Computed values

With PBEsol, we obtain for Sc2GeO4 (space group R-3m) (at 6 GPa) an average volume per atom of 11.9 Å³ per atom.
With r²SCAN, we obtain for Sn4Si9C (space group Cm, #8) (+0.8% uniaxial strain along [001]) an average volume per atom of 21.8 Å³ per atom.
Calculations on Hf4ZrN4 (space group I4/m) (-0.5% biaxial strain in the (001) plane) with r²SCAN yield a calculated electronic band gap of 0.00 eV.
Calculations on Si4CSn2Ge (space group P1, #1) (Cm order with 100% unlike pairs) with r²SCAN yield an average volume per atom of 20.8 Å³ per atom.